Ag3ZnF6 [P2_1/c] by r2SCAN+rVV10, with faces that a learned potential relaxed and DFT didn't -> formation energy of a 5 nm particle, from slabs that a learned potential relaxed and DFT didn't -1.595 eV per atom
Zr6C5 [C2/m], single lanthanum impurity atom by DFT (PBEsol) -> heat of solution of La on Zr's site 2.71 eV, heat of solution of La on Zr's site at saturation 2.71 eV, change of volume by one atom of La on Zr's site 9.8 Å³
Ta4N5 [I4/m] by DFT (r2SCAN) -> energy of formation -1.27 eV per atom
K3Bi2 [C2/c], (10-1) surface by r2SCAN+rVV10 -> work function 3.45 eV
Sc3Al5O12 [Ia-3d] by DFT (r2SCAN) -> depth of the self-trapped hole's level 2.47 eV, hole self-trapping energy 0.811 eV
(0001) Y3N2 surface [R-3m] by DFT (r2SCAN) (remark: on (0001), next to Y) -> energy of H2's fragments side by side in r2SCAN -2.30 eV
(130) Nb4GaC2 surface [Cmcm] by DFT (r2SCAN) -> surface energy 2.08 J/m²
CaHgO2 [R-3m] by hybrid DFT (HSE06) -> calculated least direct gap 4.21 eV, calculated band gap with spin-orbit coupling 3.70 eV